Computed values

Crystal	Case	Method	Nearest-neighbour Mg–Rh spacing (minimum) [Å]	Bader charge of the Mg solute [e]	Extra boundary-normal displacement of the grains compared with the clean boundary (positive = expansion) [Å]
Mg impurity at the fcc Rh Σ9 (114)[11̄0] symmetric tilt GB	substituting for Rh, 0.82 solute atoms per nm²	r2SCAN meta-GGA	2.71	1.62	0.02